DFT results

| crystal | symmetry | system | functional | remark | result |
|---|---|---|---|---|---|
| Sr4SiGeO8 | F222 | +0.75% shear strain between [100] and [001] | GGA-PBEsol | - | E_strain 0.074 meV/atom; shear stress σs 0.206 GPa |
| ordered Cd0.25Zn0.75Te | R3m, #160 | +3% strain applied along the [11-20] axis | GGA-PBEsol | doubtful | static relative permittivity 12.0 |
| AlGaSTe2 | Cc, #9 | - | PBEsol+D3 | - | ΔHf -0.51 eV atom⁻¹ |
| In2O11Si4 | P-1, #2 | - | r2SCAN+D3(BJ) | - | ΔHf -2.48 eV atom⁻¹ |
| Cu4Si | I4/m, #87 | under uniaxial strain of +2.25% in the [001] direction, other dimensions fixed | HISS | - | DOS near EF (about ±0.2 eV) 0.174 states/eV per atom; E_strain 3.498 meV/atom; uniaxial stress (+ tensile, − compressive) 4.059 GPa |
| Cu3Ir4Sn2 | P-3m1, #164 | lattice parameters set to Cu3Ir4Ge2 values | GGA-PBEsol | - | DOS near EF (about ±0.2 eV) 0.514 states/eV per atom |
| SrO3 | Aea2 | at 15 GPa | HSE06 | - | calculated minimum direct energy gap 4.762 eV |
| AuC2K | P4/mmm, #123 | - | r²SCAN | - | V/N 23.5 A^3/atom |